Computed values

Crystal & System & Method & Remark & Minimum Si-Si bond length between adsorbate and surface [Å] & C–H bond distance in the adsorbate [Å] & C–Si bond distance in the adsorbate [Å] & Longest silicon-hydrogen bond length in the adsorbate [Å] \\
\hline
SiH2CH3 adsorbed on Ni/Si-terminated NiSi(111) precovered with 1.9 Me-amd per nm² & 1.54 nm² cell, Me-amd: N,N'-dimethylacetamidinate & rev-vdW-DF2 & the layer rearranges into a higher form than its reference, and a lower one may exist; the search may have missed a lower arrangement of the layer & 2.36 & 1.10 & 1.90 & 1.51 \\